DFT results

Compound & Space group & Case & Functional & Remark & Result & measured \\
\hline
barium telluride (BaTe) & - & (110) film, ≈10 Å thick, Ba → Pb substitution at the outermost Ba sites & WC & - & computed band-gap energy 0.8 eV & - \\
Na₄SeSO₈ & #22 & - & r2SCAN & - & avg. distance from S to its 4 NNs 1.487 Å & - \\
Y$_{2}$Al$_{3}$SnSi & Cm & (010) slab, 8.2 Å thick & r2SCAN & - & vacuum work function 4.0 eV & - \\
2H-WTe2 & P63/mmc & sheet, 2 layers & rev-vdW-DF2 & doubtful & average layer-to-layer distance 7.106 Å & - \\
VMoO$_{2}$ & P$\bar{3}$m1 & manganese atom occupying a molybdenum lattice site, with 25% manganese & PBE & - & density of states within about 0.4 eV of the Fermi energy 0.625 states/eV per atom; near-E$_{F}$ spin polarization 4.83 %; M$_{tot}$ per cell 3.299 μ_B; largest local spin magnetic moment μ$_{spin}$ 3.478 μ_B & - \\
RhCo$_{2}$ & Immm & (010) slab, 3.6 Å thick & PBE & - & average nearest-neighbor distance 2.402 Å; film thickness (nucleus to nucleus) 1.823 Å; minimum distance between any two atoms 2.369 Å & - \\
tin monoxide (SnO) & Pbcm & - & rev-vdW-DF2 & - & computed band-gap energy 1.7 eV & SnO (P4/nmm): band gap 0.7 eV (indirect, optical absorption) \\
GaAlB$_{2}$N$_{4}$ & P3m1 & neutral aluminum antisite on the boron site (4-fold site), 32-site supercell, all Δμ = 0 relative to the elemental phases & MACE-MPA-0 (machine-learned potential) & - & formation energy E$_{f}$ -0.8 eV & - \\